DFT results

When C₂H₆Cl₅TaTe in Cmc2₁ (at 3 GPa) is calculated with r²SCAN+rVV10, the computed lowest direct bandgap is 1.876 eV.
We ran hybrid DFT (HSE06) on SrPbMgH6 in P3m1 (+3.6% shear strain between [0001] and [1-100]) and found that its computed lowest direct bandgap is 2.960 eV, its median optical transition energy is 5.387 eV, its strain energy E_s is 1.152 meV/atom and its shear component of the stress tensor is 0.840 GPa.